hydroxylated α-Al2O3(1-102), with 4.1 terminal OH and 4.1 bridging OH per nm², after adsorbing 6.6 HCl per nm², A = 1.22 nm² per surface cell by r2SCAN+rVV10 (remark: a rebuilt layer, which a real surface needn't reach; the starting surface has a lower form) => mean Bader charge before the modification (surface O bonded to 1 H of the added atoms) -1.63 e, mean Bader charge after the modification (surface O bonded to 1 H of the added atoms) -1.48 e, mean length of the intact back bonds to Al before the modification (surface O bonded to 1 H of the added atoms) 1.871 Å, mean length of the intact back bonds to Al after the modification (surface O bonded to 1 H of the added atoms) 1.950 Å